First-principles data

DFT (r2SCAN) run on YMg11Pt (space group C2/m) finished: atomic volume = 21.9 Å^3/atom
DFT (r2SCAN) run on BaCa2YAu4 (space group R-3m) finished: atomic volume = 26.1 Å^3/atom
DFT (r2SCAN) run on Nb3Ru3Ge2Si (space group P31m) finished: atomic volume = 15.2 Å^3/atom
r²SCAN+U run on RaSm2Mn2O7 (space group I4/mmm) finished: atomic volume = 13.1 Å^3/atom
r²SCAN+U run on Mn3NpO6F2 (space group C2/m) finished: atomic volume = 12.3 Å^3/atom
DFT (r2SCAN) run on Ag2HgF8 (space group P4/mcc) finished: atomic volume = 15.0 Å^3/atom
DFT (r2SCAN) run on HfTaAl2 (space group P4/mmm) finished: atomic volume = 17.5 Å^3/atom
DFT (r2SCAN) run on ScTiIr2 (space group P4/mmm) finished: atomic volume = 15.7 Å^3/atom